Q: What does r²SCAN+rVV10 give for Na₂Pb₂TeSe₂ (R3̄m)?
A: The density is 6.10 g/cc, the decomposition energy (negative if stable) is 25 meV per atom and the energy of cohesion is 3.18 eV atom⁻¹.

Task: estimate the r²SCAN+rVV10 result for LiInSe (R3̄m).
Answer: density 4.81 g/cc, decomposition energy (negative if stable) 66 meV per atom and energy of cohesion 3.19 eV atom⁻¹